Simulation summary

Crystal  Theory  W_sep [J m⁻²]  Shortest interatomic distance across the interface [angstrom]  Potential step due to the interface dipole [eV]
CaF₂(111) [Fm3̄m]/Nd₂O₃(011̄1) [P3̄m1], lattice match 2  r2SCAN+rVV10  1.07  2.26  -0.311